carbon substituting for oxygen together with added hydrogen near the amorphous HfO2/amorphous In3GaZn2O8 interface, 2.5 Å into the a-In3GaZn2O8 from interface 1 | DFT (r2SCAN) (remark: one site in one model; includes a wider rearrangement of the stack; its depth differs with its charge; the passivant doesn't stay bonded at the defect; not checked against measurements) | energy to release H to an interstitial site 6.3 Å into amorphous In3GaZn2O8, Fermi level at the VBM of amorphous In3GaZn2O8 -0.68 eV | E_bind (> 0 if bound) relative to interstitial H 6.3 Å into amorphous In3GaZn2O8, E_F at mid-gap (a-In3GaZn2O8) -0.68 eV | binding energy (positive if bound) relative to interstitial H 6.3 Å into the amorphous In3GaZn2O8, Fermi level at the CBM of amorphous In3GaZn2O8 -0.68 eV